Within r²SCAN+rVV10 with HSE06 band edges, monolayer MoxW1−xSe2 (x = 0.75) stacked on monolayer WS2 is found to have a conduction band step from WS2 to Mo0.75W0.25Se2 of 0.0407 eV.
Within r²SCAN+rVV10 with HSE06 band edges, MoS2 on WSeS is found to have a conduction band step from WSeS to MoS2 of -0.159 eV.
Within r²SCAN+rVV10 with HSE06 band edges, monolayer MoSe2 stacked on monolayer PtSTe is found to have a conduction band step from PtSTe to MoSe2 of -0.0318 eV.
monolayer ZnPS3 stacked on monolayer ZrS2 was studied in r²SCAN+rVV10 with HSE06 band edges, where its conduction band step from ZrS2 to ZnPS3 equals 1.69 eV.
monolayer MoSi2N4 stacked on monolayer PtSe2 was studied in r²SCAN+rVV10 with HSE06 band edges, where its conduction band step from PtSe2 to MoSi2N4 equals 0.503 eV.
Within r²SCAN+rVV10 with HSE06 band edges, In2Se3-down on GaS is found to have a conduction band step from GaS to In2Se3-down of -0.460 eV.
InSe on CdPSe3 was studied in r²SCAN+rVV10 with HSE06 band edges, where its conduction band step from CdPSe3 to InSe equals -0.203 eV.
monolayer PtTeSe stacked on monolayer MoSe2 was studied in r²SCAN+rVV10 with HSE06 band edges, where its conduction band step from MoSe2 to PtTeSe equals -0.623 eV.
Within r²SCAN+rVV10 with HSE06 band edges, monolayer BiITe stacked on monolayer antimonene is found to have a conduction band step from antimonene to BiITe of -1.20 eV.
monolayer MoSTe stacked on monolayer PtTeSe was studied in r²SCAN+rVV10 with HSE06 band edges (remark: unreliable, as it has next to no gap), where its conduction band step from PtTeSe to MoSTe equals 1.03 eV.
monolayer MoO3 stacked on monolayer CdI2 was studied in r²SCAN+rVV10 with HSE06 band edges (remark: unreliable, as it has next to no gap), where its conduction band step from CdI2 to MoO3 equals -2.63 eV.
Within r²SCAN+rVV10 with HSE06 band edges, monolayer MoSeTe stacked on monolayer WSe2 is found to have a conduction band step from WSe2 to MoSeTe of 0.0833 eV.
monolayer HfS2 stacked on monolayer WTe2 was studied in r²SCAN+rVV10 with HSE06 band edges (remark: unreliable, as it has next to no gap), where its conduction band step from WTe2 to HfS2 equals -1.15 eV.
Within r²SCAN+rVV10 with HSE06 band edges, monolayer TiNBr stacked on monolayer GeS (remark: unreliable, as it has next to no gap) is found to have a conduction band step from GeS to TiNBr of -1.89 eV.
monolayer WSeS stacked on monolayer phosphorene was studied in r²SCAN+rVV10 with HSE06 band edges, where its conduction band step from phosphorene to WSeS equals -0.174 eV.
In2Se3-tet on ZrSSe was studied in r²SCAN+rVV10 with HSE06 band edges, where its conduction band step from ZrSSe to In2Se3-tet equals 0.900 eV.
Within r²SCAN+rVV10 with HSE06 band edges, monolayer WSSe stacked on monolayer PtSTe is found to have a conduction band step from PtSTe to WSSe of 0.417 eV.
monolayer SiH stacked on monolayer Sb2Te2Se was studied in r²SCAN+rVV10 with HSE06 band edges, where its conduction band step from Sb2Te2Se to SiH equals 1.78 eV.
monolayer Sb2Te3 stacked on monolayer MoS2 was studied in r²SCAN+rVV10 with HSE06 band edges, where its conduction band step from MoS2 to Sb2Te3 equals -0.380 eV.
Within r²SCAN+rVV10 with HSE06 band edges, monolayer PdSe2 stacked on monolayer PtTe2 is found to have a conduction band step from PtTe2 to PdSe2 of 0.286 eV.
monolayer PtTe2 stacked on monolayer WS2 was studied in r²SCAN+rVV10 with HSE06 band edges, where its conduction band step from WS2 to PtTe2 equals -0.140 eV.
Within r²SCAN+rVV10 with HSE06 band edges, PtSe2 on MoS2 is found to have a conduction band step from MoS2 to PtSe2 of 0.0257 eV.